Within rev-vdW-DF2, CH3C(CH3)NCCH2/NiSi(010) (Ni/Si-terminated, axis convention b < a < c) is found to have a shortest bond from adsorbate C to surface Si of 1.94 Å, a longest C-C bond length within the adsorbate of 1.54 Å and a longest C-N bond length within the adsorbate of 1.47 Å.